lithium orthoniobate [P-1, no. 2] / HSE06 hybrid DFT / calculated band gap Eg: 5.88 eV
TcNiSi₂ [P4/mmm, no. 123] / r2SCAN meta-GGA / ρ: 7.39 g/cm^3 / energy above the lowest-energy combination of other phases: 162 meV per atom / E_coh per atom: 5.45 eV atom⁻¹ / total DOS at the Fermi energy: 0.38 per eV per atom
BeMnF₆ [Cc, no. 9] / r2SCAN meta-GGA (remark: the crystal is unstable) / decomposition energy per F₂ released: 2.86 eV per molecule
BiAuO₂ [C2/m, no. 12] / r2SCAN meta-GGA / ρ: 10.58 g/cm^3 / energy above the lowest-energy combination of other phases: 98 meV per atom / E_coh per atom: 3.62 eV atom⁻¹
Cu₂VO₃ [C2/m, no. 12] / r2SCAN+U / maximum local magnetic moment: 1.20 μB / net magnetization: 0.17 T / abs(P(EF)): 100 % / energetic preference for ferromagnetism over the lowest-lying alternative ordering: -44 meV per magnetic atom
manganese molybdate [I4₁md, no. 109] / r2SCAN meta-GGA / ρ: 5.55 g/cm^3 / energy above the lowest-energy combination of other phases: 94 meV per atom / E_coh per atom: 5.44 eV atom⁻¹ / total DOS at the Fermi energy: 0.22 per eV per atom; vs expt.: MnMoO4 (α, C2/m): density 4.05 g/cm³ (297 K, pycnometry)
LaSc₂N₃ [Imm2, no. 44] / r2SCAN meta-GGA / ρ: 5.49 g/cm^3 / energy above the lowest-energy combination of other phases: 102 meV per atom / E_coh per atom: 6.25 eV atom⁻¹
Fe₃GaAl₂ [C2/m, no. 12], double counting: fixed, bands: r2scan, kelvin: 600 / r2SCAN+DMFT at 600 K with a fixed double counting, paramagnetic / DMFT spectral gap in the paramagnetic state: 0.0 eV / largest screened local moment along one axis from paramagnetic DMFT: 1.50 μB / max. local √⟨m_z²⟩ (DMFT): 2.14 μB